Calculated properties

According to r2SCAN+rVV10, amine-functionalized monoclinic HfO2(001) with 3.8 NH2/nm² and 3.8 OH/nm², both in bridging sites, after HCl adsorption at 7.6 molecules/nm² (surface unit cell of 1.05 nm²) (remark: a rebuilt layer, which a real surface needn't reach; from a provisional projection; the starting surface has a lower form) has a mean ICOHP of the intact back bonds to N, O before the modification (surface Hf bonded to 1 Cl of the added atoms) of -4.55 eV and a mean ICOHP of the intact back bonds to N, O after the modification (surface Hf bonded to 1 Cl of the added atoms) of -4.73 eV.